DFT results

r2SCAN+rVV10 predicts that the (10-2) surface of BaSb2 [P21/m] (ending in Sb over BaSb) has a surface energy per unit area of 0.48 J m⁻².
r2SCAN with HSE06 band edges predicts that chromium at the indium position in corundum-type indium oxide has a zero-phonon line energy E_ZPL for capture of an electron by the defect with charge +2 of 1.44 eV, a reorganization energy for electron capture by the q = +2 defect of 0.82 eV, an average phonon energy for electron capture in charge state +2 of 73 meV, a Huang–Rhys factor S (lower bound, electron capture, q = +2) of 11.1, a classical nonradiative multiphonon (NMP) barrier for electron capture in charge state +2 of 0.12 eV and a peak emission energy E_em for electron capture at charge +2 (if radiative) of 0.62 eV.
r2SCAN predicts that a Zr5Ge4(100) slab [P41212] (Ge termination above a half-occupied layer of Zr and Ge) has a surface energy per unit area of 1.79 J m⁻².
r2SCAN+rVV10 predicts that the (021) face of montroydite (mercuric oxide) (O termination above 2 Hg, from the bulk band edges) has a CBM depth below vacuum of 4.67 eV.
r2SCAN with HSE06 band edges gives silicon at the antimony position in PdLaSbO6 [P312] (host decomposition products as atomic reservoirs) (remark: further charges may be stable) a formation energy with the Fermi level at midgap of 1.84 eV.
HSE06 gives diffusion of zinc-site beryllium via zinc vacancies in wurtzite zinc oxide (charge state -2) an energy barrier for three-dimensional migration of 1.65 eV and an energy of the highest saddle point for an impurity jump of 1.65 eV.
r2SCAN+rVV10 predicts that a CdBaS2(001) slab [Pnma] (S termination above Cd) has a direction-averaged surface stress (tensile positive) of -0.3 N/m.
r2SCAN+rVV10 with HSE06 band edges gives F vacancy in Ba(AsF6)2 [P1] (site 1a at 0.89 0.35 0.21, in the growth that favours it most) a formation energy with the Fermi level at midgap of 1.38 eV.